DFT results

Compound & System & Functional & Remark & Potential energy V (zero for the slab at rest with the projectile far away) [eV] \\
\hline
graphite (0001) substrate & one impact of a neutral 36 eV Ar atom, incident along the normal, aimed at a point 0.1 Å from the highest C atom, on a line that passes 0.10 Å from C at the top and 1.36 Å from C at the top, slab at 0 K, at the moment of the greatest force on the projectile & PBEsol on r²SCAN geometries & not checked against measurements; one trajectory, not a mean & 17.23 \\
clean (110)-oriented tungsten surface & one impact of a neutral 25 eV Ar atom, arriving at 90° to the surface plane, directed at a point 0.1 Å from the highest tungsten atom, line of approach 0.10 Å from top W and 1.48 Å from W 2.1 Å down from the top, target at 0 K, as the force on the impinging particle reaches its maximum & PBEsol on r²SCAN geometries & not checked against measurements; one trajectory, not a mean & 20.51 \\
bare ($\bar{1}$11)-oriented monoclinic HfO$_{2}$ surface & one impact of a neutral 50 eV Ne atom, incident along the normal, aimed at a point 0.1 Å from the highest Hf atom, on a line that passes 1.69 Å from O at the top and 0.10 Å from Hf 0.9 Å below the top, slab at 0 K, at the moment of the greatest force on the projectile & RPBE on r²SCAN geometries & not checked against measurements; the pseudopotentials make the closest collision's repulsion too high; one trajectory, not a mean & 45.98 \\
clean (111)-oriented platinum surface & one impact of a neutral 6.8 eV Xe atom, target at 0 K, bombarded at 30° to the normal, line of incidence 1.38 and 1.86 Å from two Pt atoms in the top surface plane, when the incident particle experiences the largest force & PBEsol on r²SCAN geometries & not checked against measurements; one trajectory, not a mean & 2.61 \\
clean (110)-oriented molybdenum surface & one impact of a neutral 15 eV Ar atom, arriving at 90° to the surface plane, directed at a point 0.1 Å from the highest molybdenum atom, line of approach 0.10 Å from top Mo and 1.47 Å from Mo 2.1 Å down from the top, target at 0 K, as the force on the impinging particle reaches its maximum & r2SCAN & not checked against measurements; one trajectory, not a mean & 11.45 \\
fluorine-terminated silicon (100) in the 2×1 reconstruction (one F at each end of every dimer) & one impact of a neutral 15 eV Ar atom, incident along the normal, aimed at a point 0.1 Å from the highest Si atom, on a line that passes 0.59 Å from F 1.5 Å above the top and 0.10 Å from Si at the top, slab at 0 K, at the moment of the greatest force on the projectile & r2SCAN & not checked against measurements; one trajectory, not a mean & 5.20 \\
single-layer MoS$_{2}$ nanosheet & one impact of a neutral 25 eV He atom, incident along the normal, aimed at a point 0.1 Å from the highest Mo atom, on a line that passes 1.77 Å from S at the top and 1.80 Å from S at the top, slab at 0 K, at the moment of the greatest force on the projectile & r2SCAN & not checked against measurements; one trajectory, not a mean & 24.01 \\
Si0.5Ge0.5(100)-(2×1), with one Cl on each dimer atom & one impact of a neutral 25 eV Ar atom, incident along the normal, aimed at a point 0.1 Å from the highest atom, which is Cl, on a line that passes 0.10 Å from Cl 2.0 Å above the top and 0.75 Å from Ge at the top, slab at 0 K, at the moment of the greatest force on the projectile & PBEsol on r²SCAN geometries & not checked against measurements; one trajectory, not a mean & 13.26 \\
rearranged form of amorphous SiO2 with F & one impact of a neutral 50 eV Ar atom, incident along the normal, aimed at a point 0.1 Å from the middle of the widest gap between the top atoms, on a line that passes 1.84 Å from F 0.5 Å below the top and 1.56 Å from O 1.2 Å below the top, slab at 0 K, at the moment of the greatest force on the projectile & PBEsol on r²SCAN geometries & not checked against measurements; one trajectory, not a mean; a learned potential made the glass & 19.52 \\
clean (111)-oriented copper surface & one impact of a neutral 25 eV O atom, arriving at 90° to the surface plane, directed at a point 0.1 Å from the highest copper atom, line of approach 0.10 Å from top Cu and 1.36 Å from Cu 2.1 Å down from the top, target at 0 K, as the force on the impinging particle reaches its maximum & RPBE on r²SCAN geometries & not checked against measurements; one trajectory, not a mean & 20.43 \\